DFT results

When AuMgSr (space group Pnma) is calculated with DFT-PBE, the atomic volume is 27 Å³/atom.

We ran DFT-r2SCAN on KAu2H7 (space group C2) and found that its heat of formation is 0.1 eV atom⁻¹.

We ran r2SCAN+rVV10 on germanium(II) oxide (space group R3m) and found that its calculated electronic band gap is 1.6 eV.

We ran DFT-r2SCAN on GaFe$_{3}$BaS$_{7}$ (space group P1) and found that its maximum local moment m$_{max}$ is 3.49 μB, its magnetization is 0.21 T and its energy advantage of parallel spin alignment over the best alternative arrangement is -365 meV per magnetic atom.

When ZnSrSbH (space group P6$_{3}$mc) is calculated with DFT-HSE06, the atomic volume is 22 Å³/atom.

When CuBa$_{4}$O$_{5}$ (space group Immm) is calculated with DFT-r2SCAN, the magnetization M is 0.0 μB/atom.

We ran HSEsol on CdLi$_{2}$S$_{2}$ (space group P$\bar{4}$m2) and found that its heat of formation is -1.1 eV atom⁻¹.

We ran DFT-r2SCAN on potassium hexaiodorhenate(IV) (space group P2$_{1}$/c) and found that its maximum local moment m$_{max}$ is 2.15 μB, its magnetization is 0.00 T and its energy advantage of parallel spin alignment over the best alternative arrangement is -10 meV per magnetic atom.

We ran r2SCAN+D3 on LaSb3F12 (space group Cm) and found that its calculated electronic band gap is 5.3 eV.

When Sn$_{2}$ZnNa$_{2}$S$_{6}$ (space group Fdd2) (ion: Na, by: vacancy, directions: 1) is calculated with a learned potential (on structures that it relaxed and DFT didn't), the sodium vacancy migration energy E$_{m}$ (machine-learning interatomic potential) is 0.25 eV.

We ran r2SCAN+U+rVV10 on KMnWBr6 (space group P2221) and found that its ρ is 4.37 g/cc and its energy relative to the most stable decomposition products is 50 meV/atom.

We ran DFT-r2SCAN on LuTlNa$_{2}$O$_{4}$ (space group P2/m) and found that its atomic volume is 13 Å³/atom.

When PdTbGe$_{2}$ (space group Immm) is calculated with DFT-r2SCAN, the heat of formation is -0.8 eV atom⁻¹.

We ran r2SCAN+U on TiVF6 (space group R-3) and found that its maximum local moment m$_{max}$ is 2.11 μB, its magnetization is 0.32 T and its energy advantage of parallel spin alignment over the best alternative arrangement is 9 meV per magnetic atom.

When holmium palladium silicide (HoPd2Si2) (space group #139) is calculated with DFT-r2SCAN, the ρ is 8.57 g/cc, the energy relative to the most stable decomposition products is -76 meV/atom and the density of states at the Fermi level is 0.43 per eV per atom.

When MnFeF4 (space group P2/m) is calculated with r2SCAN+U, the magnetization M is 0.8 μB/atom.

When Be$_{10}$B$_{3}$C$_{2}$ (space group I4/mmm) is calculated with DFT-r2SCAN, the magnetization M is 0.0 μB/atom.

We ran r2SCAN+rVV10 on InAgLa$_{2}$Se$_{3}$S$_{2}$ (space group Cmc2$_{1}$) and found that its atomic volume is 24 Å³/atom.

We ran DFT-r2SCAN on UThSb$_{2}$S$_{2}$ (space group P4/nmm) (remark: the magnetic order is undecided) and found that its maximum local moment m$_{max}$ is 2.60 μB, its magnetization is 0.22 T, its Fermi-level spin polarization magnitude is 23 % and its energy advantage of parallel spin alignment over the best alternative arrangement is 1 meV per magnetic atom.

When murdochite-type MnNi$_{6}$O$_{8}$ is calculated with r2SCAN+U, the heat of formation is -1.4 eV atom⁻¹.

When Bi$_{2}$BaO$_{6}$ (space group P$\bar{3}$1m) is calculated with DFT-PBE, the magnetization M is 0.0 μB/atom.

When mercury chromium selenide (space group Fd$\bar{3}$m) is calculated with DFT-r2SCAN, the atomic volume is 23 Å³/atom.

We ran DFT-r2SCAN on Ca2Hf2Si2C (space group I4/mmm) and found that its ρ is 5.64 g/cc, its energy relative to the most stable decomposition products is 103 meV/atom, its cohesive energy is 5.52 eV atom⁻¹ and its density of states at the Fermi level is 0.16 per eV per atom.

We ran DFT-r2SCAN on thallium bismuth disulfide (space group R$\bar{3}$m) and found that its ρ is 7.26 g/cc, its energy relative to the most stable decomposition products is -24 meV/atom and its cohesive energy is 3.06 eV atom⁻¹.

When Eu3GeS4Br2 (space group P31m) is calculated with r2SCAN+rVV10, the magnetization M is 2.1 μB/atom.

When FeAg$_{2}$IO$_{6}$ (space group R$\bar{3}$) is calculated with r2SCAN+rVV10, the ρ is 7.22 g/cc, the energy relative to the most stable decomposition products is 81 meV/atom and the cohesive energy is 3.58 eV atom⁻¹.

We ran optB86b-vdW on LaSnBr5 (space group Amm2) and found that its heat of formation is -1.4 eV atom⁻¹.

We ran DFT-HSE06 on defect chalcopyrite zinc indium telluride and found that its calculated minimum direct band gap is 1.69 eV. As measured, ZnIn2Te4 (I-4) has a smallest direct gap of 1.87 eV (reflectivity).

We ran DFT-r2SCAN on PtTiS2 (space group R-3m) and found that its magnetization M is 0.0 μB/atom.

We ran DFT-r2SCAN on IrRuKSb$_{2}$ (space group P4/nmm) and found that its heat of formation is -0.3 eV atom⁻¹.

When silver(I) phosphate (space group R3c) is calculated with DFT-r2SCAN, the calculated electronic band gap is 0.9 eV.

When AgTaSiO5 (space group C2/c) is calculated with DFT-PBE, the magnetization M is 0.0 μB/atom.